- SiMe3F adsorbed on bare Mo(110), coverage 0.89 × 10¹⁴ cm⁻², molecular state: r2SCAN+rVV10 (remark: at best metastable, as a reacted form is lower in r2SCAN+rVV10) shortest adsorbate–surface F–Mo distance 2.33 angstrom, maximum adsorption-induced Si–F bond length change 0.044 angstrom